HSE06 run on LiIn3 [Pm-3m, #221], same cell size and shape as In3Ga (remark: doubtful: differences from other cells or methods may come from unequal k-meshes, smearings or other settings) finished: density of states within about 0.2 eV of the Fermi level = 0.461 states/eV per atom, mean Fermi velocity = 10.28 10⁵ m/s
HSE06 run on CuAg2Mg [I4/mmm, #139], biaxially strained by -2.4% in the (110) plane finished: density of states within about 0.2 eV of the Fermi level = 0.242 states/eV per atom, mean Fermi velocity = 14.87 10⁵ m/s, energy relative to the unstrained cell = 8.663 meV/atom, mean in-plane stress, positive in tension = -3.442 GPa
optB88-vdW run on ordered In0.8Al0.2P0.2Sb0.8 [R3m, #160] finished: density of states within about 0.2 eV of the Fermi level = 0.042 states/eV per atom
r2SCAN run on Sc2SnSiO7 [Cm] finished: mean distance from the Si site to its 4 nearest neighbours = 1.640 Å
N12-SX run on ordered Mg0.75Zn0.25O [Pm-3m, #221], biaxially strained by +1% in the (001) plane finished: calculated band gap = 4.05 eV
r2SCAN run on IrRh4Al5 [P4/m] finished: energy of formation = -1.14 eV per atom
PET-OMat-S (machine-learned potential) run on Ta3GeAs5 [C2, #5] finished: shear modulus (Hill average) = 57.69 GPa, Young's modulus (Hill average) = 152.6 GPa, highest zone-centre vibration of the computed cell = 213.0 cm⁻¹, energy of mixing from TaGe2 and TaAs2 in the P6222 structure = 10.51 meV/atom, Poisson's ratio (Hill average) = 0.323, longitudinal speed of sound in a polycrystal = 4.520 km/s
r2SCAN run on ordered Mg0.6Zn0.4Te [I-4m2, #119], same cell size and shape as Cd3Zn2Te5 finished: lowest optical phonon at the zone centre (negative if imaginary) = 36.03 cm⁻¹